Computed values

hybrid DFT (HSE06) predicts that a pair made of the F interstitial and substitutional Pt in diamond cubic elemental silicon (Fd-3m) (charge 0, spin 1/2, about Cs symmetry, nucleus: Si with 1 F at 1.85 Å, 1 Pt at 2.25 Å and 2 Si at 2.34 Å, 2.25 Å from the atom with the most spin) (remark: sensitive to the k-mesh) has a net unpaired spin inside the atomic Voronoi polyhedron of 0.021 electrons, a net s-electron spin within the atom's projector augmented-wave sphere of -0.002 electrons, a local p-channel spin population (PAW-sphere projection) of -0.004 electrons and an atomic d spin population ρd (PAW sphere) of 0.007 electrons.